{"formula": "RbNaLi2O2", "sg": "Pmn21", "xc": "PBEsol+D3(BJ)", "remark": "doubtful: it includes the strain energy of another functional's geometry", "RbLiO–NaLiO mixing energy (Pnma endmembers as reference) [meV per atom]": 93.53}